Simulation summary

reaction ZrCpCl3(g) + 23/3 SiH2Cl2(g) → ZrSi2(s) + 17/3 SiCl2(g) + 5/2 C2H4(g) + 5/3 H2(g) + 7 HCl(g) / r2SCAN+rVV10//rev-vdW-DF2 (remark: this method missed its lab check, putting depositions too far uphill) / electronic energy of reaction 16.60 eV / ΔG at 200 °C with each gas at 1 bar 10.86 eV / ΔG at 300 °C with each gas at 1 bar 9.71 eV / ΔG at 400 °C with each gas at 1 bar 8.57 eV
overall reaction WF6(g) + (3/2) (CH3)3CNH2(g) → W(s) + (9/8) CH3C(CH2)CH3(g) + (3/2) HCN(g) + 6 HF(g) / RPBE//rev-vdW-DF2 (remark: this method missed its lab check, putting depositions too far uphill) / electronic energy of reaction 6.43 eV / ΔG at 200 °C with each gas at 1 bar 1.64 eV / ΔG at 300 °C with each gas at 1 bar 0.74 eV / ΔG at 400 °C with each gas at 1 bar -0.17 eV
reaction Ir(C2H4)2(acac)(g) → Ir(s) + 13/4 C2H4(g) + 2 CO(g) + 1/2 CH4(g), acac: acetylacetonate / r2SCAN+rVV10//rev-vdW-DF2 (remark: this method missed its lab check, putting depositions too far uphill) / electronic energy of reaction 3.02 eV / ΔG at 200 °C with each gas at 1 bar -0.93 eV / ΔG at 300 °C with each gas at 1 bar -1.67 eV / ΔG at 400 °C with each gas at 1 bar -2.40 eV